Calculated properties

At the optPBE-vdW level, a neutral vacancy on the titanium sublattice (site 2 of 2) in ZrTi3O8 (space group P-4m2) (48-atom cell) (remark: doubtful: the moment doesn't fit the electron count, so bands are partly filled on this k-mesh) shows a computed width of the largest electronic gap close to E_F of 1.897 eV and a computed HOMO-LUMO energy gap ΔE_HL of 0.000 eV. At the HSE level, a substitutional lithium impurity at the zinc site (next to 4 S) in Cd4Zn2S5Te (space group P3m1) (1 in 6) shows a computed width of the largest electronic gap close to E_F of 1.848 eV and a computed HOMO-LUMO energy gap ΔE_HL of 0.000 eV.